{"formula": "K3Ta2AsO9", "sg": "P-3m1", "xc": "PBEsol", "E_form [eV per atom]": -2.3}
{"formula": "In₂Sc₂LaN₅", "sg": "Imm2", "xc": "rev-vdW-DF2", "remark": "doubtful: it includes the strain energy of another functional's geometry", "E_form [eV per atom]": -1.0}